Simulation summary

Ga7As6Sb (R3m, no. 160), constrained to the Ga7P6Sb lattice; r2SCAN; mean nearest-neighbour (NN) spacing 2.387 angstrom; mean bond length between the As site and its 4 nearest neighbours 2.388 angstrom
K2NiF4-type La2NiO4, [100]–[001] shear strain: +3.6%; r2SCAN (remark: not the ground state); mean nearest-neighbour (NN) spacing 2.131 angstrom; shortest Ni–neighbor distance in the first coordination shell 1.942 angstrom; longest Ni–X distance (X = first-shell neighbor) 1.943 angstrom
RuAu3Al4 (P4/mmm), on the lattice of RuPt3Al4; r2SCAN; mean nearest-neighbour (NN) spacing 2.622 angstrom; mean bond length between the Au site and its 12 nearest neighbours 2.739 angstrom
Sr2CoB2O6 (C2/m, no. 12), under biaxial strain of +3% in the (001) plane, other dimensions fixed; PBEsol; mean nearest-neighbour (NN) spacing 1.679 angstrom; shortest B–neighbor distance in the first coordination shell 1.379 angstrom; longest B–X distance (X = first-shell neighbor) 1.408 angstrom
BaMgAg2Nb2O8 (P-3, no. 147), constrained to the BaMgAg2As2O8 lattice; r2SCAN; mean nearest-neighbour (NN) spacing 1.976 angstrom; mean bond length between the Nb site and its 4 nearest neighbours 1.841 angstrom
La3FeAl2O9 (Cmmm, no. 65), under uniaxial strain of +1.6% in the [010] direction, other dimensions fixed; r2SCAN; mean nearest-neighbour (NN) spacing 2.054 angstrom; shortest La–neighbor distance in the first coordination shell 2.667 angstrom; longest La–X distance (X = first-shell neighbor) 2.809 angstrom
AuSnSb (P2_13, no. 198), under biaxial strain of +3% in the (001) plane, other dimensions fixed; r2SCAN; mean nearest-neighbour (NN) spacing 2.822 angstrom; shortest Sb–neighbor distance in the first coordination shell 2.818 angstrom; longest Sb–X distance (X = first-shell neighbor) 2.923 angstrom
YPdGeSi (Cmcm), on the lattice of YNiGeSi; r2SCAN; mean nearest-neighbour (NN) spacing 2.520 angstrom; mean bond length between the Pd site and its 5 nearest neighbours 2.346 angstrom
Fe5RhNi2 (I4/mmm), on the lattice of Fe5RhPt2; PBEsol; mean nearest-neighbour (NN) spacing 2.612 angstrom; mean bond length between the Ni site and its 12 nearest neighbours 2.622 angstrom
CaIrO3 (P6_322, no. 182), under biaxial strain of +1.5% in the (0001) plane, other dimensions fixed; r2SCAN; mean nearest-neighbour (NN) spacing 2.103 angstrom; shortest Ca–neighbor distance in the first coordination shell 2.399 angstrom; longest Ca–X distance (X = first-shell neighbor) 2.399 angstrom
Li7TaO6 (R3, no. 146), [0001]–[11-20] shear strain: +0.75%; HSE06; mean nearest-neighbour (NN) spacing 1.916 angstrom; shortest Li–neighbor distance in the first coordination shell 1.854 angstrom; longest Li–X distance (X = first-shell neighbor) 2.067 angstrom
AgCuHgGeTe4 (I-4, no. 82), under uniaxial strain of +1.6% in the [110] direction, other dimensions fixed; r2SCAN; mean nearest-neighbour (NN) spacing 2.647 angstrom; shortest Cu–neighbor distance in the first coordination shell 2.572 angstrom; longest Cu–X distance (X = first-shell neighbor) 2.575 angstrom
CsK2MnSe4 (I-42m, no. 121), 120° spiral spin structure; PBEsol; mean nearest-neighbour (NN) spacing 2.638 angstrom
Pb3Hg2S2Te3 (Cm, no. 8), under uniaxial strain of +1.6% in the [010] direction, other dimensions fixed; PBEsol; mean nearest-neighbour (NN) spacing 2.827 angstrom; shortest Te–neighbor distance in the first coordination shell 2.746 angstrom
Cu2FeSiS4 (Pmn21), spins up-down-up-down; PBEsol; mean nearest-neighbour (NN) spacing 2.192 angstrom
Hf5Se4 (I4/m, no. 87), constrained to the Ti5Se4 lattice; r2SCAN; mean nearest-neighbour (NN) spacing 2.650 angstrom; Hf-site bond distance averaged over the first neighbor shell 2.766 angstrom